DFT results

adsorbed NH2 on the Ni-terminated (100) surface of δ-Ni2Si (axis setting b < a < c), 1.05 nm² cell by optB88-vdW//rev-vdW-DF2 (remark: not checked against measurements; the surface itself rearranges) => average formation energy per adsorbate at a coverage of 11.5 nm⁻², relative to gas-phase NH3 and H2 -0.15 eV, average formation energy per adsorbate at a coverage of 14.3 nm⁻², relative to gas-phase NH3 and H2 0.11 eV
fluorine-passivated α-Al2O3(0001) with 15.3 fluorine atoms per nm², reaction Al* + 3 F* + 3 HNMe2(g) → Al vacancy + Al(NMe2)3(g) + 3 HF(g) at a top Al atom (originally bonded to 3 O and 3 F), 1.37 nm² cell by ωB97M-V//r2SCAN+rVV10 (remark: r2SCAN+rVV10 missed its lab check on which materials etch; the last uptake includes an O atom's return to its site) => overall ΔE per removed atom 7.75 eV
Br adatom on H-terminated Si(100)(2×1), both atoms of each dimer bearing one H, coverage 0.85 per nm² by HSE06-D3//r2SCAN+rVV10 (remark: not checked against measurements; a bond of the surface opens) => adsorption energy, defined as E(adsorbate/surface) − E(surface) − E(free adsorbate) -1.54 eV, adsorption energy relative to ½ Br2 -0.39 eV
interstitial H in amorphous InGaZnO4 of low density (4.75 g/cm³), 168-atom sample no. 5 by r2SCAN + transition-state theory (remark: a learned potential made the glass; not checked against measurements) => ratio of proton to deuteron diffusion coefficients at 100 °C 1.8, ratio of proton to deuteron diffusion coefficients at 200 °C 1.7, ratio of proton to deuteron diffusion coefficients at 300 °C 1.6, ratio of proton to deuteron diffusion coefficients at 400 °C 1.6
α-Si3N4 [P31c], Re_Si, on the 6c site with 4 N neighbours at a mean 1.74 Å by hybrid DFT (HSE06) => full width at half maximum of the emission band at 300 K for hole capture at charge -1 0.62 eV
β-ZrF4 (100) surface, reaction Zr(NH3)* + NH3(g) → Zr(NH3)2* at a top Zr atom (originally bonded to 6 F), 1.54 nm² cell by RPBE//r2SCAN+rVV10 (remark: not checked against measurements) => ligand-uptake reaction energy -0.32 eV
the reaction Al(CH3)Cl* → AlCl* + CH3* on W(110) by harmonic transition-state theory on RPBE//rev-vdW-DF2 (remark: a bond is so stretched that an adsorbate may be little more than its pieces; the barrier may be far too high, as the path may not begin at the reactant's lowest pose) => decadic logarithm of the forward rate coefficient in s⁻¹ at 200 °C 7.4, decadic logarithm of the forward rate coefficient in s⁻¹ at 300 °C 8.2, decadic logarithm of the forward rate coefficient in s⁻¹ at 400 °C 8.8
(001)-oriented LaNiO3/P4mm-KNbO3/LaNiO3 heterostructure with LaO-terminated electrodes under short-circuit boundary conditions, 17 cation planes thick, ending in NbO2, cubic perovskite LaNiO3 strained to fit the film, abrupt single-domain model, at the interface that the polarization points toward by r2SCAN+rVV10 (remark: not checked against measurements) => distance between the film's outermost cation plane and the first electrode plane 2.12 Å, rumpling of the electrode's first atomic plane 0.26 Å, net Bader charge on the half of the electrode adjacent to the interface 0.88 e/nm², avg. Bader charge, outermost film O -1.30 e, maximum O–cation rumpling at the film's termination (positive for O outward) 0.17 Å
AlH(iPr-amd) adsorbed on Al/Ni-terminated NiAl(110), iPr-amd: N,N'-diisopropylacetamidinate by rev-vdW-DF2 (remark: this method missed its lab check) => formation energy relative to Al(s), CH4(g), NH3(g) and H2(g) 4.06 eV
amorphous indium gallium zinc oxide with an atomic ratio of In:Ga:Zn = 2:1:1, O atom (bonded to 3 In and 1 Ga; 2.41 Å from the defect) at interstitial H (charge -1; as a hydroxyl; nearest metals Zn at 2.5 Å, Zn at 2.6 Å, Ga at 2.7 Å, In at 2.8 Å and Ga at 3.0 Å) by HSE06 on r2SCAN geometries (remark: such values missed their lab check; a learned potential made the glass; the structure isn't a minimum in HSE06; metals trap two of the electrons, and in HSE06 such forms are almost never as stable as charge +1; includes a lasting rearrangement of the glass) => ¹⁷O quadrupole coupling C_Q (eQV_zz/h) -4.64 MHz
[Ca(OH)2(H2O)5] in water, pentagonal bipyramidal, singlet by B3LYP-D4/C-PCM with 12 explicit outer waters => mean Ca–OH bond distance 2.383 Å, mean calcium–oxygen distance for inner-sphere water ligands 2.502 Å, number of H-bonds donated by the solute to the outer waters 9, number of HOH···solute hydrogen bonds from the outer waters 6
SiH4 adsorbed on the bare (110) facet of Mo, coverage 0.89 per nm², reacted: split into SiH (on Mo) and 3 × H (on Mo), 3 Si-H bonds opened by RPBE (remark: the same calculation in r2SCAN+rVV10 missed its lab check; other products may be lower) => reaction energy for chemisorption from the gas, with reaction at the surface (negative = exothermic) -2.18 eV
zinc blende GaP [F-43m], Si_P, charge -1, no free-carrier scattering, 1e20 defects/cm³, 300 K, relaxation-time approximation by HSE06 (partly with r2SCAN force constants) + T-matrix and Boltzmann transport (remark: the same calculation in r2SCAN missed its lab check on dopants that give free carriers; the defect's scattering is probably a little low) => cut-off frequency below which phonon modes account for 50% of the lattice heat conduction 2.0 THz, phonon mean-free-path threshold below which 50% of heat conduction occurs 860 nm
a vacancy of S beside a vacancy of S across the layer in free-standing monolayer 1T-HfS2 by hybrid DFT (HSE06) (remark: depends on the cell's size; not checked against measurements) => pair binding energy (neutral pair from neutral constituents, isolated defects minus complex) -0.07 eV
wet-etch step in which aqueous HF2⁻ breaks the Ge-Si bond of the SiGe cluster model GeH(GeH3)2-SiH3, 3 further explicit waters, etchant at 1 mol/L, direct path with no adduct by ωB97M-V/SMD//B3LYP-D4 (remark: this method missed its lab check; no saddle was found, so a constrained structure stands in for it) => Gibbs free energy of the first transition state (Ge-F bond formation and Ge-Si bond cleavage) relative to the separated reactants at 25 °C 175.5 kJ/mol
c-In2O3, S_O, charge +3, spin 1/2, about C1 symmetry, nucleus: O with 4 In at 2.07 to 2.31 Å, 3.26 Å from the atom with the most spin by PBEsol on HSE06 geometries (remark: this charge is never the stable one) => Fermi contact hyperfine coupling a_iso of ¹⁷O -3.01 MHz, ¹⁷O anisotropic HFCC A_aniso (A∥ = A_iso + 2A_aniso) -8.87 MHz, ¹⁷O NQCC -1.86 MHz, Voronoi atomic spin population ρ 0.056 electrons